Simulation summary

r2SCAN run on C2 W1 Y1 (space group Pnma) finished: computed band gap Eg = 0.00 eV